According to r2SCAN+D3(BJ)-ATM, a neutral Ru vacancy in Ba3Ru4Ga4 (I-42m) (33-atom cell, from the pure elements) (remark: doubtful: it includes the strain energy of another functional's geometry) has a defect formation energy of 0.3 eV.
According to HSE, the (110) AuPt3 surface (No. 47) (11.4 Å thin film) has a theoretical band gap of 0.0 eV.